Simulation summary

| Crystal | System | Theory | Remark | Isotropic part of the ²⁹Si hyperfine tensor [MHz] | Anisotropic ²⁹Si hyperfine constant b (A∥ = a + 2b) [MHz] |
|---|---|---|---|---|---|
| 4H-carborundum | substitutional phosphorus on the silicon site next to substitutional vanadium on the silicon site, 4H polytype, charge 0, spin 1, on the quasi-cubic site of Si and the quasi-cubic site of Si, about C1 symmetry, nucleus: Si with 4 C at 1.85 to 1.90 Å, 3.09 Å from the atom with the most spin | DD-PBE0 on HSE06 geometries | the isotropic part lacks core polarization | -16.9 | -1.11 |